Simulation summary

[DFT (PBE)] ScN [R-3m, No. 166], under +2% of biaxial strain in the (111) plane: a = 3.259 angstrom, lattice constant c = 7.741 angstrom
[DFT (PBEsol)] A-type Y2O3: a = 3.637 angstrom, lattice constant c = 5.783 angstrom, crystal density = 5.660 g/cm3, mean nearest-neighbour (NN) spacing = 2.257 angstrom, min. internuclear distance = 2.185 angstrom [measured: Y2O3 (cubic, Ia-3): density = 5 g/cm³]